Computed values

Within r2SCAN meta-GGA, RuPtZnAl in F-43m is found to have a density of states within about 0.2 eV of the Fermi level of 0.276 states/eV per atom and a mean Fermi velocity of 8.319 10⁵ m/s.

Sr-site Sc in monazite-type strontium selenate (1-in-4 replacement) was studied in r2SCANh, where its theoretical widest gap near the Fermi level equals 2.200 eV, its theoretical gap between filled and empty levels equals 2.200 eV, its net spin moment of the cell equals 1 μB and its largest spin moment on one atom equals 0.361 μB.

Within PBEsol+DMFT, CuFeSb in P4/nmm is found to have a largest lasting moment of a d shell in the paramagnet of 1.906 μB, a largest instantaneous moment of a d shell of 2.367 μB and a mass enhancement of the quasiparticles of 4.672.

Within AM05, Be substituting for Sn in α-PbO2-type SnO2 in Pbcn (1 in 8) is found to have a net spin moment of the cell of 2 μB and a largest spin moment on one atom of 0.499 μB.

A (110) slab of Pd₈In in I4/mmm (11.8 Å thick film) was studied in BEEF-vdW, where its density of states within about 0.2 eV of the Fermi level equals 1.257 states/eV per atom.

A (010) slab of CuAlSeTe in Cc (12.2 Å thick film) was studied in WC, where its electron affinity equals 3.72 eV.

Within PBEsol+DMFT, a (110) slab of HfNbMn₂ in Fm-3m (6.5 Å thick film) is found to have a largest lasting moment of a d shell in the paramagnet of 1.513 μB, a largest instantaneous moment of a d shell of 2.450 μB and a mass enhancement of the quasiparticles of 2.240.

SrCaTa₂N₂O₄ in Pm was studied in r2SCAN meta-GGA (remark: doubtful: the cell and its end members may not have kept one structure), where its energy of mixing from SrTaNO2 and CaTaNO2 in the Pmc21 structure equals 8.373 meV/atom.

A neutral Al vacancy in Ba2PdCuAl6 in R-3m (40-atom cell, from the pure elements) was studied in HSE06 hybrid DFT (remark: doubtful: it includes the strain energy of another functional's geometry), where its formation energy equals 1.12 eV.

A (111) slab of antifluorite dimagnesium germanide in Fm-3m (14.7 Å thick film) was studied in HSE06@PBE, where its ionization energy equals 3.47 eV.

YSc2Al in P4mm was studied in PET-OMat-S (machine-learned potential), where its volume equals 24.3 Å³/atom.

Within DFT-LDA, a (001) slab of CsZnBr₃ in C2/m (11.6 Å thick film) is found to have an ionization energy of 6.01 eV.

Within r2SCAN meta-GGA, Ni₅Ge in Cmmm is found to have a formation energy of -0.13 eV/atom.

A (100) slab of MgAg₂Cu in I4/mmm (6.0 Å thick film) was studied in HSE06 hybrid DFT (remark: doubtful: it includes the strain energy of another functional's geometry), where its surface energy equals 0.99 J/m2.

A (110) slab of MoRhPt in I4mm (7.7 Å thick film) was studied in r2SCAN+SOC, where its density of states within about 0.2 eV of the Fermi level equals 1.040 states/eV per atom.

Within r2SCAN meta-GGA, Be2SnPbSb4 in I-4 is found to have a density of 5.984 g/cm³, a mean distance to the nearest neighbour of 2.568 Å, a lattice constant a of 6.119 Å, a lattice constant c of 12.32 Å, a mean distance from Sn to its 4 nearest neighbours of 2.838 Å and a mean distance from Pb to its 4 nearest neighbours of 2.908 Å.